First-principles data

Formula, Symmetry, System, Functional, Electron work function [eV]
trigonal CuNiSb2 (0001), P-3m1, terminated by Cu over Sb, r²SCAN, 3.84
hexagonal RhLa2Si3 (0001), P6/mmm, terminated by 2 La over RhSi3, r²SCAN, 3.24
Sr2CoOsO6, I4/m, "(001) surface, ending in CoOsO4 over Sr2O2", r²SCAN, 4.87
Ca2Pd3Ge, R-3m, "(0001) surface, ending in half a plane of Ge over Ca", r²SCAN, 2.74